B2GP-PLYP-D3(BJ)//ωB97X-D3(BJ) predicts that the gas-phase dissociation PdCp(NH2) → Pd(NH2) + Cp (remark: not checked against measurements) has a 0 K bond dissociation energy of 2.61 eV. ωB97M-V//ωB97X-D3(BJ) gives the gas-phase dissociation CuCl(CO) → CuCl + CO (remark: not checked against measurements) a 0 K bond dissociation energy of 1.60 eV. B2GP-PLYP-D3(BJ)//ωB97X-D3(BJ) gives the gas-phase dissociation BH2(OiPr) → BH(OiPr) + H (remark: not checked against measurements) a 0 K bond dissociation energy of 4.35 eV. PBE0-D3(BJ)//ωB97X-D3(BJ) predicts that the gas-phase dissociation MoO2MeCl → Mo(O)MeCl + O (remark: not checked against measurements) has a 0 K bond dissociation energy of 6.20 eV. ωB97M-V//ωB97X-D3(BJ) predicts that the CH3CFCH3 + H channel of gas-phase CH3CHFCH3 dissociation (parent molecule: 2-fluoropropane) (remark: not checked against measurements) has a 0 K bond dissociation energy of 4.12 eV. ωB97M-V//ωB97X-D3(BJ) gives the reaction NCl(g) → N(g) + Cl(g) (remark: not checked against measurements) a 0 K bond dissociation energy of 2.83 eV. PBE0-D3(BJ)//ωB97X-D3(BJ) predicts that the gas-phase dissociation AlMe(NMe3) → AlMe + NMe3 (remark: not checked against measurements) has a 0 K bond dissociation energy of 0.58 eV. B2GP-PLYP-D3(BJ)//ωB97X-D3(BJ) predicts that the gas-phase dissociation VOBr → VO + Br (remark: not checked against measurements) has a 0 K bond dissociation energy of 3.85 eV. r2SCAN-D4//ωB97X-D3(BJ) gives the gas-phase dissociation IrCp(CO)(OH2) → Ir(CO)(OH2) + Cp (remark: not checked against measurements) a 0 K bond dissociation energy of 2.76 eV. B2GP-PLYP-D3(BJ)//ωB97X-D3(BJ) predicts that the gas-phase dissociation WCl5(NHMe) → WCl5 + NHMe (remark: not checked against measurements) has a 0 K bond dissociation energy of 2.53 eV. ωB97M-V//ωB97X-D3(BJ) gives the CH2F + Br channel of gas-phase CH2FBr dissociation (remark: not checked against measurements) a 0 K bond dissociation energy of 2.88 eV. ωB97M-V//ωB97X-D3(BJ) gives the BiCl2 + Cl channel of gas-phase BiCl3 dissociation (remark: not checked against measurements) a 0 K bond dissociation energy of 3.05 eV. ωB97M-V//ωB97X-D3(BJ) predicts that the Co(CO) + H channel of gas-phase CoH(CO) dissociation (remark: not checked against measurements; spin-contaminated) has a 0 K bond dissociation energy of 3.06 eV. PBE0-D3(BJ)//ωB97X-D3(BJ) gives the gas-phase dissociation HNsBu2 → NsBu2 + H (parent molecule: di-sec-butylamine) (remark: not checked against measurements) a 0 K bond dissociation energy of 3.76 eV. ωB97M-V//ωB97X-D3(BJ) predicts that the AsCl + Cl channel of gas-phase AsCl2 dissociation (remark: not checked against measurements) has a 0 K bond dissociation energy of 3.18 eV. ωB97M-V//ωB97X-D3(BJ) predicts that the gas-phase dissociation Se(iPr)Cl → SeCl + iPr (remark: not checked against measurements) has a 0 K bond dissociation energy of 2.52 eV. B2GP-PLYP-D3(BJ)//ωB97X-D3(BJ) gives bond scission in a free Ir(CO)(PF3) molecule to form Ir(CO) and PF3 (remark: not checked against measurements) a 0 K bond dissociation energy of 1.93 eV. B2GP-PLYP-D3(BJ)//ωB97X-D3(BJ) gives the gas-phase dissociation ZnMe(O2CH) → Zn(O2CH) + CH3 (remark: not checked against measurements) a 0 K bond dissociation energy of 3.06 eV. B2GP-PLYP-D3(BJ)//ωB97X-D3(BJ) gives the gas-phase dissociation IrMe(CO)4 → Ir(CO)4 + CH3 (remark: not checked against measurements) a 0 K bond dissociation energy of 2.38 eV. r2SCAN-D4//ωB97X-D3(BJ) gives the gas-phase dissociation GaMe2(NEtMe) → GaMe(NEtMe) + CH3 (remark: not checked against measurements) a 0 K bond dissociation energy of 3.01 eV. PBE0-D3(BJ)//ωB97X-D3(BJ) predicts that the gas-phase dissociation MoO2(OiPr) → MoO2 + OiPr (remark: not checked against measurements) has a 0 K bond dissociation energy of 4.43 eV. ωB97M-V//ωB97X-D3(BJ) gives the gas-phase dissociation AsFBr → AsF + Br (remark: not checked against measurements) a 0 K bond dissociation energy of 2.67 eV. r2SCAN-D4//ωB97X-D3(BJ) gives the OsBr + Br channel of gas-phase OsBr2 dissociation (remark: not checked against measurements; includes a large, rough spin-orbit shift) a 0 K bond dissociation energy of 3.43 eV. B2GP-PLYP-D3(BJ)//ωB97X-D3(BJ) predicts that the gas-phase dissociation SnCpCl3 → SnCl3 + Cp (remark: not checked against measurements) has a 0 K bond dissociation energy of 2.33 eV. r2SCAN-D4//ωB97X-D3(BJ) gives the gas-phase dissociation MgCl(NMe2) → Mg(NMe2) + Cl (remark: not checked against measurements) a 0 K bond dissociation energy of 4.74 eV. PBE0-D3(BJ)//ωB97X-D3(BJ) gives the gas-phase dissociation Se(OH)(OiPr) → Se(OiPr) + OH (remark: not checked against measurements) a 0 K bond dissociation energy of 2.77 eV. PBE0-D3(BJ)//ωB97X-D3(BJ) predicts that the SnCl2 + I channel of gas-phase SnCl2I dissociation (remark: not checked against measurements) has a 0 K bond dissociation energy of 0.90 eV. r2SCAN-D4//ωB97X-D3(BJ) gives the gas-phase dissociation CFCl2Br → CFCl2 + Br (remark: not checked against measurements) a 0 K bond dissociation energy of 2.39 eV. PBE0-D3(BJ)//ωB97X-D3(BJ) gives the gas-phase dissociation SiMe3(SH) → SiMe3 + SH (remark: not checked against measurements) a 0 K bond dissociation energy of 3.94 eV. B2GP-PLYP-D3(BJ)//ωB97X-D3(BJ) predicts that the gas-phase dissociation SbCl2(SMe) → SbCl2 + SMe (remark: not checked against measurements) has a 0 K bond dissociation energy of 2.53 eV. r2SCAN-D4//ωB97X-D3(BJ) predicts that the gas-phase dissociation GeCl2(CO) → GeCl2 + CO (remark: not checked against measurements) has a 0 K bond dissociation energy of 0.14 eV. ωB97M-V//ωB97X-D3(BJ) gives the gas-phase dissociation TaF4(OSiMe3) → TaF4 + OSiMe3 (remark: not checked against measurements) a 0 K bond dissociation energy of 5.44 eV.